Computed values

compound, space group, system, theory, remark, result
trigonal ordered HfSe1.5S0.5, P-3m1, -, PBE+D3(BJ), -, electron band mass 0.39 mₑ
orthorhombic MgW, Cmmm, "cadmium on the magnesium site, (010)-oriented, in-plane biaxial strain of -1%, 1 of 18 sites doped", GGA-PBEsol, -, substitutional energy 0.01 eV
monoclinic HfTiIr2Si4, Pm, "zinc on the silicon site (site 4 of 4), +2% biaxial strain in the (001) plane (indexed on the ordered cell), 25% Zn doping", GGA-PBEsol, -, DOS within ~0.4 eV of E_F 0.414 states/eV per atom
TaNb2C3, P-3m1, "(10-10) surface, 5.4 Å film", GGA-PBEsol, -, DOS within ~0.2 eV of E_F 0.359 states/eV per atom
rhombohedral Ge2SiC, R3m, -, LDA, -, average volume per atom 15.9 Å3/atom
NaMgAs, P4/nmm, "(001) surface, 21.6 Å film", GGA-PBEsol, -, calculated E_g 0.94 eV
cubic InAs, F-43m, "iron on the indium site, 1/16 substitution", r²SCAN, doubtful, total spin moment m_s of the cell 5 μB
B2 AgSc, Pm-3m, "(110) surface, 9.6 Å film", WC, -, E_vac − E_F 3.11 eV